At the MS2 level, V₂SnGeH₂ (space group Pmm2) (remark: doubtful: it includes the strain energy of another functional's geometry) shows a ΔE_mix vs. P6̄m2 VSnH and P6̄m2 VGeH of 30.54 meV per atom.